[r2SCAN+rVV10, from the Fermi surface] CuTh₂Te₆ in Pm, monoclinic: mean plasma frequency = 3.78 eV
[r2SCAN+rVV10] BaMgSn in P4/nmm: net magnetic moment = 0.00 μB/atom
[r2SCAN+U] Li2NiF6 in P-31m: volume = 9.4 Å³/atom
[r²SCAN] ZrCuSiAs-type LaZnAsO in P4/nmm, temperature: 300: share of the heat-carrying phonons' scattering that is by four-phonon collisions at 300 K by the Boltzmann equation in r2SCAN = 6 %, free path beyond which half of the heat is carried at 300 K by the Boltzmann equation in r2SCAN = 20.1 nm
[PBEsol, quasi-harmonic to first order] TiTaB4 in Immm: mean linear thermal expansion at 300 K by PBEsol = 5.0 10⁻⁶/K, mean linear thermal expansion from 300 to 1000 K by PBEsol = 6.9 10⁻⁶/K, mean Grüneisen parameter at 300 K by PBEsol = 1.46
[r2SCAN+rVV10] HfZrSiBr₂ in P3m1, trigonal: formation energy = -1.17 eV/atom
[a calculation of effective masses (r2SCAN on HSE06's structure, without spin-orbit coupling)] SrLaCuS₃ in Pnma, orthorhombic: distance from the holes' edge to the other spin's = 0.00 eV, mean mass of the heavier carrier in r2SCAN = 1.11 mₑ
[r2SCAN+rVV10] UO₂(SeO₃) (uranyl selenite) in P2₁/m, monoclinic: net magnetic moment = 0.00 μB/atom
[PBEsol] ordered IrGe₀.₅Si₀.₅ in P2₁/m, monoclinic: volume = 14.7 Å³/atom
[r²SCAN] Mo₆BC₂ in P3̄1m, trigonal: density = 8.89 g/cm³, cohesive energy = 6.25 eV/atom, states at Fermi level = 0.47 per eV per atom
[HSE06] LiVRhGa in F4̄3m, cubic: theoretical band gap = 1.02 eV
[HSE06] Sr₄Re₇O₂₈Cl in P1, triclinic: theoretical least direct gap = 3.58 eV
[r2SCAN+rVV10] PdSbTe in P2₁3, cubic: share of sunlight that a flat surface absorbs = 43 %, plasmonic quality −ε1/ε2 at 633 nm = 0.00, reflectance at 633 nm = 53 %, transmittance of daylight through a film 10 nm thick = 20 %, contrast of the reflectance between polarisations at 633 nm = 0 points, ratio of the second-greatest to the greatest of the three principal plasma energies = 1
[r²SCAN] NaCaSb in F4̄3m, cubic: density = 3.08 g/cm³, energy above competing phases = 6 meV/atom, cohesive energy = 2.86 eV/atom
[HSE06] NaScTi₂O₆ in R3, rhombohedral: net magnetic moment = 0.00 μB/atom
[DD-r2SCANH with spin-orbit coupling] ZnBrCl in Pna2₁, orthorhombic: excess of the least direct gap over the band gap by DD-r2SCANH = 0.00 eV
[r²SCAN] YB₃C₃ in Cmme, orthorhombic: density = 3.53 g/cm³, energy above competing phases = 112 meV/atom, cohesive energy = 6.82 eV/atom, states at Fermi level = 0.02 per eV per atom
[r²SCAN] Sr₂H₂(BH₄)Br in R3m, rhombohedral: volume = 15.7 Å³/atom
[r2SCAN with independent particles and HSE06's gap, where absorption reaches 1 per μm] NaCa₄Ta₃S₁₂ in I4̄2d, tetragonal (remark: by direct transitions alone, 0.06 eV above the indirect gap): photon energy at which absorption reaches 1 per μm = 3.32 eV
[isotropic Eliashberg theory in PBEsol] CaZn₅ in P6/mmm, hexagonal: superconducting temperature by isotropic Eliashberg theory = 0.3 K
[r²SCAN] KNbO2(OH)2 in Ama2: formation energy = -2.10 eV/atom
[rev-vdW-DF2] AlSn₂Cl₇ in P31m, trigonal: formation energy = -1.36 eV/atom
[PBE] full-Heusler MgPd₂Sb: volume = 17.6 Å³/atom
[r2SCAN+rVV10] BaBi in Cmmm, orthorhombic: density = 7.59 g/cm³, cohesive energy = 3.42 eV/atom, states at Fermi level = 0.536 per eV per atom
[r²SCAN] YCu in Cmcm, orthorhombic: density = 5.88 g/cm³, energy above competing phases = 11 meV/atom, cohesive energy = 4.24 eV/atom, states at Fermi level = 0.83 per eV per atom
[anisotropic Eliashberg theory in PBEsol] Ti₂Ir in I4/mmm, tetragonal: superconducting temperature by anisotropic Eliashberg theory = 0.0 K
[phonons alone in r2SCAN, at 300 K] Mg2Pd in I4/mmm: mean free path of electrons at 300 K in r2SCAN = 21.3 nm
[r2SCAN+rVV10] ErOBr in R3̄m, rhombohedral (remark: 4f moments left out): net magnetic moment = 0.00 μB/atom
[r²SCAN] CaRhIn₂ in Cmcm, orthorhombic: width of the hyperbolic range of photon energy = 0.00 eV, chroma C* = 5, lightness L* = 76, redness a* = 3, yellowness b* = 4, least plasma energy over polarisations = 3.40 eV
[r²SCAN] Ba₂NiPdH₆ in I4/mmm, tetragonal, spin-restricted: density = 5.80 g/cm³, cohesive energy = 3.19 eV/atom
[r²SCAN] Tl2Sr(SeO4)2 in R-3m: volume = 16.4 Å³/atom
[r2SCAN+rVV10] Zr2Br3Cl3 in P-62m: theoretical band gap = 0.41 eV